Task: estimate the MACE-MPA-0 (machine-learned potential) result for TlNO2 (P3121) (+2.4% biaxial strain in the (0001) plane).
Answer: total energy per atom referenced to zero strain 1.545 meV/atom and average in-plane stress (tensile positive) 0.542 GPa

Task: estimate the optB88-vdW result for MoSiO₂ (#156) (at 1 GPa).
Answer: electronic density of states near the Fermi level (within about 0.2 eV) 0.312 states/eV per atom and average electron speed at the Fermi level 5.603 10⁵ m/s

Q: What does PBEsol give for Sc₄RuAg₃ (#123)?
A: The electronic density of states near the Fermi level (within about 0.2 eV) is 0.782 states/eV per atom, the polycrystalline shear modulus in the Voigt-Reuss-Hill approximation is 39.28 GPa, the Hill-averaged Young's modulus is 104.5 GPa, the elastic stiffness c11 is 157.6 GPa, the elastic stiffness c12 is 72.39 GPa and the elastic stiffness c13 is 86.58 GPa.

Q: What does MACE-MPA-0 (machine-learned potential) give for Cs₂LiIrO₆ (#225)?
A: The elastic stiffness c11 is 16.44 GPa, the elastic stiffness c12 is 37.71 GPa and the elastic stiffness c44 is 16.24 GPa.

Q: What does BEEF-vdW give for PdNb2S6 (C2/m) (+2.4% biaxial strain in the (010) plane)?
A: The electronic density of states near the Fermi level (within about 0.2 eV) is 0.172 states/eV per atom.

Task: estimate the PET-MAD-S 1.6 (machine-learned potential) result for Sn₂GeSeTe₂ (#156) (ε_biax = -3% in the (0001) plane).
Answer: total energy per atom referenced to zero strain 8.624 meV/atom and average in-plane stress (tensile positive) -1.496 GPa

Q: What does PET-MAD-S 1.6 (machine-learned potential) give for RaAg2SiSe4 (I222) (remark: doubtful: it relaxed to a cell whose proportions differ from the given one's by over 8%)?
A: The frequency of the lowest Γ-point optical mode (negative values denote imaginary frequencies) is 35.18 cm⁻¹.

Q: What does PET-OMat-S (machine-learned potential) give for IrAuCu₄ (#47) (remark: without LO-TO splitting)?
A: The highest Γ-point phonon frequency is 218 cm⁻¹.

Q: What does LDA give for WSb2 (I4/mcm)?
A: The electronic density of states near the Fermi level (within about 0.2 eV) is 0.693 states/eV per atom.

Q: What does r2SCAN give for Ba2Au6SiGe (P4mm) (at 6 GPa)?
A: The V/N is 22 Å^3/atom.

Task: estimate the PBEsol result for Hf₂CSb (#194).
Answer: K0 154 GPa

Q: What does LDA give for rock-salt BaO (Fm-3m) (+1.5% shear strain between [001] and [110]) (remark: doubtful)?
A: The hole effective mass mh* harmonically averaged over directions is 0.935 m_0.